formula & case & functional & remark & result \\
\hline
a free-standing (100) film of 6 cation layers cut from polar orthorhombic (Pca21) ZrO2 & polar axis c, at +1.5% biaxial strain, bare & r2SCAN+rVV10 & not checked against measurements; it may have no barrier to the lower form; only metastable & CN_eff (cation layer 1 from the surface, two-face average) 4.8; CN_eff (cation layer 2 from the surface, two-face average) 5.9; CN_eff (cation layer 3 from the surface, two-face average) 6.3 \\
a free-standing (101) film of 5 cation layers cut from tetragonal (P42/nmc) Hf0.5Zr0.5O2 & indexed on a 3.6 × 3.6 × 5.2 Å cell, Hf and Zr in alternate planes, with 4 H2O taken up on each face per 45 Å² cell & r2SCAN+rVV10 & not checked against measurements; it may have no barrier to the lower form; sensitive to the arrangement of H; only metastable & effective CN in cation plane 1, counted from the surface of higher vacuum energy 6.1; effective CN in cation plane 2, counted from the surface of higher vacuum energy 6.6; effective CN in cation plane 3, counted from the surface of higher vacuum energy 6.6; effective CN in cation plane 4, counted from the surface of higher vacuum energy 6.6; effective CN in cation plane 5, counted from the surface of higher vacuum energy 6.1 \\
unsupported (100) nanosheet comprising 6 cationic layers of antipolar Pbca-HfO2 & top and bottom surfaces each with 1 NH3 added per 26 Å², Miller indices of the 10.0 × 5.2 × 5.0 Å cell & r2SCAN+rVV10 & not checked against measurements & CN_eff (cation layer 1 from the surface, two-face average) 6.1; CN_eff (cation layer 2 from the surface, two-face average) 6.8; CN_eff (cation layer 3 from the surface, two-face average) 6.9 \\
free-standing rutile (P42/mnm) TiO2(001) slab with 16 cation layers & unpassivated & r2SCAN+rVV10 & not checked against measurements & CN_eff (cation layer 1 from the surface, two-face average) 3.9; CN_eff (cation layer 2 from the surface, two-face average) 4.9; CN_eff (cation layer 3 from the surface, two-face average) 5.3; CN_eff (cation layer 4 from the surface, two-face average) 5.5; CN_eff (cation layer 5 from the surface, two-face average) 5.7; CN_eff (cation layer 6 from the surface, two-face average) 5.7 \\